- orthorhombic GaVMgO₄ (Imma): r2SCAN mean density of states in a window of roughly ±0.4 eV centred on E_F 0.268 states/eV per atom, DOS spin polarization near E_F 99.98 %, maximum atom-resolved spin moment 1.839 μ_B
- Ge13C (Imm2): r2SCAN theoretical density 5.380 g/cc, ⟨d_NN⟩ 2.324 Å, cell length a 3.909 Å, unit-cell parameter b 27.42 Å, unit-cell parameter c 5.506 Å, average distance from the Ge site to its first coordination shell 2.412 Å
- Pd6AlSb (P4/mmm): optB88-vdW mean density of states in a window of roughly ±0.4 eV centred on E_F 0.462 states/eV per atom
- triclinic C₂₀H₁₀N₂ (P-1): r2SCAN+rVV10 hole effective mass m_h* harmonically averaged over directions 3.001 m₀
- HfTaCSi (R3m): SevenNet-l3i5 (machine-learned potential) second-order elastic constant C44 99.46 GPa, Poisson's ratio (Hill) 0.302, polycrystalline longitudinal sound velocity 4.970 km/s, transverse sound velocity v_t of the polycrystalline aggregate 2.647 km/s, Debye temperature from elastic constants 358.6 K
- Zr2RuGe2 (P4/mbm), -0.5% uniaxial strain along [110]: r2SCAN cell length a 6.460 Å, unit-cell parameter c 4.176 Å, theoretical density 8.170 g/cc, ⟨d_NN⟩ 2.586 Å, shortest Zr nearest-neighbour distance 2.709 Å, distance from zirconium to the furthest atom in its first coordination sphere 3.384 Å
- rhombohedral ordered Hg₀.₂₅Zn₀.₇₅S₀.₂₅Te₀.₇₅ (R3m), (0001) biaxial strain, ε = +0.75%: PBEsol ΔE vs. the undeformed cell 0.756 meV atom⁻¹, average of the two in-plane principal stresses (tension taken as positive) 0.668 GPa
- Y2ScIrGa3Sn2 (Amm2): vdW-DF mean density of states in a window of roughly ±0.2 eV centred on E_F 0.319 states/eV per atom
- hexagonal Mo₂WSe₆ (P-6m2), +3% (0001) biaxial strain, out-of-plane dimension fixed: PET-OMAD-S+D3(BJ) (machine-learned potential) ΔE vs. the undeformed cell 25.02 meV atom⁻¹, average of the two in-plane principal stresses (tension taken as positive) 6.509 GPa
- Pd2BiTe (P-6m2), -2.4% uniaxial strain along [1-100]: MS-PBEl mean density of states in a window of roughly ±0.2 eV centred on E_F 0.497 states/eV per atom, mean Fermi speed 6.136 10⁵ m/s
- rhombohedral Ni₃CoMgO₈ (R-3m), (11-20) biaxial strain, ε = +1.5%: PBEsol mean density of states in a window of roughly ±0.4 eV centred on E_F 0.685 states/eV per atom, ΔE vs. the undeformed cell 2.976 meV atom⁻¹, average of the two in-plane principal stresses (tension taken as positive) 3.094 GPa
- monoclinic InMgF₅ (C2/c): r2SCAN cell volume per atom 13.0 Å3/atom